DFT results

Q: What does r2SCAN+rVV10 give for F-43m AlP (110)/P-4m2 AlGaAs2 (100) [zincblende (110)] (remark: not checked against measurements)?
A: The valence band lineup (AlP measured from AlGaAs2) is -0.91 eV and the conduction band lineup (AlP measured from AlGaAs2) is -0.40 eV.

Q: What does r2SCAN+rVV10 give for Pnma Sb2Se3 (100)/I41/amd TiO2 (112) (remark: this method missed its lab check)?
A: The valence band lineup (Sb2Se3 measured from TiO2) is 2.31 eV and the conduction band lineup (Sb2Se3 measured from TiO2) is 0.88 eV.
When the interface of TiO2 with Sb2Se3 is measured, the conduction band offset is 0.74 eV (Sb2Se3's edge is the higher, film, from valence band offset and separately derived band gaps, HAXPES Kraut method).